Calculated properties

Task: estimate the r2SCAN on r2SCAN+rVV10 geometries result for a C atom (in C4H10AlO; bonded to 3 H and Al) of the adsorbed product of the step O-H* + AlMe2(OiPr) → O-AlMe(OiPr)* + CH4 on hydroxylated m-HfO2(-111) termination (per nm²: 2.3 terminal OH, 2.3 μ-OH, 2.3 H2O) (surface coverage 0.76 nm⁻²) (remark: the product may have lower forms).
Answer: Bader charge on C in the ground state -0.68 e, C Bader charge (core-hole state, incl. hole charge) -1.35 e and ΔN_Bader of the adsorbate (core-hole state minus ground state, overestimates charge transfer) 0.12

Q: What does r2SCAN meta-GGA give for a Pd_In center in Al3As4In (P-43m, No. 215) (chemically ordered alloy) (remark: the spin is unsure)?
A: The N_unpaired (q = +2) is 1, the N_unpaired (q = -2) is 1, the N_unpaired (q = -3) is 0.0, the local magnetic moment on the Pd atom in charge state +2, within its PAW sphere is 0.22 Bohr magnetons and the local magnetic moment on the Pd atom in charge state -2, within its PAW sphere is 0.39 Bohr magnetons.